Computed values

WTe2, sheet, two layers, parallel, Te over a hollow
functional: DFT-HSE06
remark: doubtful
conduction band minimum below the vacuum level: 3.42 eV

WSeTe, 2D sheet, bilayer, 180° twist, Se on top of Te
functional: DFT (LDA)
remark: doubtful
conduction band minimum below the vacuum level: 3.42 eV

InGaSSe, 2D sheet, bilayer, parallel stacking, S above a hollow site
functional: DFT (LDA)
remark: doubtful
conduction band minimum below the vacuum level: 4.44 eV

Sb₂Se₃ (antimony selenide), 2D sheet, bilayer, one layer rotated by 180°, Se over deeper-lying Se
functional: PBE0@PBE
conduction band minimum below the vacuum level: 4.49 eV

PtSSe, 2D sheet, double layer, interlayer rotation 180°, Se–Se eclipsed across the interface
functional: HSEsol
remark: doubtful
conduction band minimum below the vacuum level: 5.17 eV

BiSbSe₂Te, 2D sheet, two monolayers in the same orientation, selenium above selenium
functional: PBEsol+D3
conduction band minimum below the vacuum level: 4.81 eV

MoTe2, sheet, two layers, parallel, Te over Mo
functional: rev-vdW-DF2
remark: doubtful
conduction band minimum below the vacuum level: 4.08 eV

SnS2, sheet, two layers, parallel, S over Sn
functional: PBE+D3(BJ)
conduction band minimum below the vacuum level: 5.38 eV

PtS₂ (platinum disulfide), 2D sheet
functional: DFT-PBE
conduction band minimum below the vacuum level: 4.54 eV

InTe, sheet, two layers, parallel, Te over Te
functional: PBEsol+D3
conduction band minimum below the vacuum level: 3.90 eV

Ge₂Sb₂S₅, 2D sheet
functional: PBE0@PBE
conduction band minimum below the vacuum level: 4.48 eV

BN (boron nitride), 2D sheet, two monolayers in the same orientation, nitrogen above nitrogen
functional: PBE+D2
conduction band minimum below the vacuum level: 1.67 eV

InGaSe₂, 2D sheet, bilayer, 0° twist, Se atop In
functional: r²SCAN+rVV10
remark: doubtful
conduction band minimum below the vacuum level: 4.68 eV

ZrSSe, 2D sheet, bilayer, 0° twist, S atop Zr
functional: r²SCAN+rVV10
remark: doubtful
conduction band minimum below the vacuum level: 5.38 eV

MoS₂ (molybdenum disulfide), 2D sheet
functional: MS2
conduction band minimum below the vacuum level: 4.33 eV

Bi2Se3, sheet, two layers, parallel, Se over a deeper Se
functional: PBE+D3
conduction band minimum below the vacuum level: 5.15 eV

WS₂ (tungsten disulfide), 2D sheet, two monolayers in the same orientation, sulfur above sulfur
functional: DFT (LDA)
conduction band minimum below the vacuum level: 4.08 eV

HfSe₂ (hafnium diselenide), 2D sheet
functional: DFT (LDA)
conduction band minimum below the vacuum level: 5.24 eV

WSSe, 2D sheet, bilayer, 0° twist, S atop W
functional: PBE+D3(BJ)
remark: doubtful
conduction band minimum below the vacuum level: 3.27 eV

GaSe (gallium selenide), 2D sheet, bilayer, 180° twist, Se on top of Ga
functional: DFT-r2SCAN
conduction band minimum below the vacuum level: 3.78 eV

PbBr₂ (lead bromide), 2D sheet, bilayer, 0° twist, Br atop Pb
functional: rev-vdW-DF2
conduction band minimum below the vacuum level: 4.46 eV

BiSbSeTe₂, 2D sheet, bilayer, 0° twist, Te atop Sb
functional: PBEsol+D3
remark: doubtful
conduction band minimum below the vacuum level: 4.55 eV

Bi₂SeTe₂, 2D sheet, two monolayers in the same orientation, tellurium above tellurium
functional: DFT-r2SCAN
remark: doubtful
conduction band minimum below the vacuum level: 5.14 eV

MnBi₂Te₄, 2D sheet, bilayer, parallel stacking, Te above subsurface Te
functional: PBE+rVV10L+U
conduction band minimum below the vacuum level: 3.99 eV

InGaS₂, 2D sheet, bilayer, one layer rotated by 180°, S at the hollow site
functional: LAK
remark: doubtful
conduction band minimum below the vacuum level: 4.53 eV

GaTe (gallium telluride), 2D sheet
functional: HSE06@PBE
conduction band minimum below the vacuum level: 3.53 eV

ZrSeTe, 2D sheet
functional: PBE+D3(BJ)
remark: doubtful
conduction band minimum below the vacuum level: 5.15 eV

Al₂TeSe, 2D sheet
functional: HSE06@PBE
remark: doubtful
conduction band minimum below the vacuum level: 3.36 eV

CdCl₂ (cadmium chloride), 2D sheet
functional: rev-vdW-DF2
conduction band minimum below the vacuum level: 4.34 eV

InS, sheet, two layers, parallel, S over S
functional: BLYP
conduction band minimum below the vacuum level: 4.46 eV

CdInAlS₄, 2D sheet, double layer, interlayer rotation 180°, S–S eclipsed across the interface
functional: r²SCAN+rVV10
remark: doubtful
conduction band minimum below the vacuum level: 3.94 eV

GaS (gallium(II) sulfide), 2D sheet, bilayer, 180° twist, S on top of Ga
functional: MS2
conduction band minimum below the vacuum level: 3.91 eV